First-principles data

| Compound | Case | Functional | Remark | Harmonic frequency [cm-1] |
|---|---|---|---|---|
| α-cristobalite SiO2(101) slab bearing 4.9 single silanols (≡Si-OH) per square nanometer of surface | band of the O-H stretch of weakly hydrogen-bonded OH bonded to Si (mixed with the O-H stretch of OH bonded to Si; the higher in wavenumber of 2 such; one mode per cell) at the reacting site after the step O-SiMe3* + AlMe3 → O-AlMe2* + SiMe4 (earlier: SiMe3(NMe2) binds at O-H and loses NMe2 as HNMe2), simulation cell of 1.6 nm² | rev-vdW-DF2 | such values missed their lab check in r2SCAN+rVV10; the product may have lower forms | 3644 |
| H/Si(001)-(2×1) (fully covered apart from the reacting sites) | band of the rock of GeH2 bonded to two Ge (mixed with the motion of the slab's own bonds; rock of GeH3 bonded to Ge; one mode per cell) at the reacting site after the step Ge2H6(g) → Ge2H5* + H* (at the two atoms of one dimer (bare Si and bare Ge)), simulation cell of 2.4 nm² | rev-vdW-DF2 | the product may have lower forms; less sure, as it couples to atoms that were held | 301 |